Simulation summary

crystal  symmetry  functional  result
triclinic Ti6Sc13RbS32  #2  r²SCAN+rVV10  elongation of the equilibrium shape 1.03; flatness of the equilibrium shape 3.15; share of the equilibrium shape on its main form of face 61 %; mean surface energy of the equilibrium shape 0.38 J/m²; formation energy of a 5 nm particle -1.830 eV per atom; sphericity of the equilibrium shape 0.71
rhombohedral GaHf3C2  #166  DFT (r2SCAN)  elongation of the equilibrium shape 1.12; flatness of the equilibrium shape 1; share of the equilibrium shape on its main form of face 46 %; mean surface energy of the equilibrium shape 2.15 J/m²; formation energy of a 5 nm particle -0.673 eV per atom; sphericity of the equilibrium shape 0.90
Cu6Sn5  C2/c  r²SCAN+rVV10  elongation of the equilibrium shape 1.03; flatness of the equilibrium shape 1.02; share of the equilibrium shape on its main form of face 12 %; mean surface energy of the equilibrium shape 1.09 J/m²; formation energy of a 5 nm particle 0.139 eV per atom; sphericity of the equilibrium shape 0.97
monoclinic RuNaRb2Br6  #12  r²SCAN+rVV10  elongation of the equilibrium shape 1.74; flatness of the equilibrium shape 1.12; share of the equilibrium shape on its main form of face 46 %; mean surface energy of the equilibrium shape 0.22 J/m²; formation energy of a 5 nm particle -1.266 eV per atom; sphericity of the equilibrium shape 0.86
orthorhombic Rh4ErB4  #68  DFT (r2SCAN)  elongation of the equilibrium shape 1.05; flatness of the equilibrium shape 1.01; share of the equilibrium shape on its main form of face 28 %; mean surface energy of the equilibrium shape 1.93 J/m²; formation energy of a 5 nm particle -0.475 eV per atom; sphericity of the equilibrium shape 0.96
Cs2HgBe11NiHf12Te12  P1  r²SCAN+rVV10  elongation of the equilibrium shape 1.06; flatness of the equilibrium shape 4.37; share of the equilibrium shape on its main form of face 67 %; formation energy of a 5 nm particle -0.541 eV per atom
hexagonal Nb6Li5KO12  #194  DFT (r2SCAN)  elongation of the equilibrium shape 1; flatness of the equilibrium shape 3.38; share of the equilibrium shape on its main form of face 65 %; mean surface energy of the equilibrium shape 0.89 J/m²; formation energy of a 5 nm particle -2.458 eV per atom; sphericity of the equilibrium shape 0.69
monoclinic NiSr4Ba  #15  DFT (r2SCAN)  elongation of the equilibrium shape 1.17; flatness of the equilibrium shape 1.01; share of the equilibrium shape on its main form of face 20 %; mean surface energy of the equilibrium shape 0.41 J/m²; formation energy of a 5 nm particle 0.187 eV per atom; sphericity of the equilibrium shape 0.94
orthorhombic Al6Co5Mn  #65  DFT (r2SCAN)  elongation of the equilibrium shape 1.02; flatness of the equilibrium shape 1; mean surface energy of the equilibrium shape 2.13 J/m²; formation energy of a 5 nm particle -0.270 eV per atom; sphericity of the equilibrium shape 0.93
tetragonal Ba3GeO  #137  r²SCAN+rVV10  elongation of the equilibrium shape 1.02; flatness of the equilibrium shape 1; share of the equilibrium shape on its main form of face 64 %; mean surface energy of the equilibrium shape 0.60 J/m²; formation energy of a 5 nm particle -1.407 eV per atom; sphericity of the equilibrium shape 0.91
monoclinic Ga33O47  #6  DFT (r2SCAN)  elongation of the equilibrium shape 1.03; share of the equilibrium shape on its main form of face 52 %; mean surface energy of the equilibrium shape 1.03 J/m²; sphericity of the equilibrium shape 0.80
cubic Zr2CN  #227  DFT (r2SCAN)  elongation of the equilibrium shape 1; flatness of the equilibrium shape 1; mean surface energy of the equilibrium shape 1.62 J/m²; formation energy of a 5 nm particle -1.336 eV per atom
rhombohedral GeP3  #166  r²SCAN+rVV10  elongation of the equilibrium shape 1; flatness of the equilibrium shape 2; share of the equilibrium shape on its main form of face 35 %; mean surface energy of the equilibrium shape 0.59 J/m²; formation energy of a 5 nm particle 0.100 eV per atom; sphericity of the equilibrium shape 0.84
cubic GaCo10B3  #225  DFT (r2SCAN)  elongation of the equilibrium shape 1; flatness of the equilibrium shape 1; mean surface energy of the equilibrium shape 2.36 J/m²; formation energy of a 5 nm particle 0.095 eV per atom; sphericity of the equilibrium shape 0.97
triclinic Ir5Cs2O10  #2  DFT (r2SCAN)  elongation of the equilibrium shape 1.01; flatness of the equilibrium shape 3.05; share of the equilibrium shape on its main form of face 56 %; mean surface energy of the equilibrium shape 0.57 J/m²; formation energy of a 5 nm particle -0.889 eV per atom; sphericity of the equilibrium shape 0.75
orthorhombic IrMgAc3  #62  r²SCAN+rVV10  elongation of the equilibrium shape 1.01; flatness of the equilibrium shape 1.01; share of the equilibrium shape on its main form of face 23 %; mean surface energy of the equilibrium shape 0.82 J/m²; formation energy of a 5 nm particle -0.071 eV per atom; sphericity of the equilibrium shape 0.95